{"formula": "Hf3Ti5Co4Au4", "sg": "Cm", "xc": "BEEF-vdW", "remark": "doubtful: it includes the strain energy of another functional's geometry", "ΔH_mix relative to Hf2CoAu (P21/m) and Ti2CoAu (P21/m) [meV per atom]": 20.78}